PBE0-D3(BJ) predicts that gaseous NbCl5(C2H4) has a shortest Nb-Cl distance (centre to ligand) of 2.241 Å, a longest Nb-Cl distance (centre to ligand) of 2.320 Å, a Nb-C distance (centre to ligand) of 2.977 Å, an intrinsic atomic orbital charge on the central Nb of 1.29 e and a Bader charge on the central Nb of 2.44 e. rev-vdW-DF2//r²SCAN+rVV10 gives the reaction [C2H5O]* + Hf(MeCp)2Me(OMe) → Me* + [C2H5O]Hf(MeCp)2(OMe) (Hf(MeCp)2Me(OMe) = methoxo(methyl)bis(methylcyclopentadienyl)hafnium) at a full inhibitor layer of ethanol (bound by EtOH → C2H5O* + ½ H2; 6.7 per nm²), less one molecule per cell, on bare W(110) surface (slab cell with a surface area of 1.48 nm²) (remark: not checked against measurements; the reference layer relaxed to a lower form) a reaction energy (from the separated reactants to the adsorbed products) of -0.57 eV and a reaction energy (from the separated reactants to the separated products) of -0.21 eV.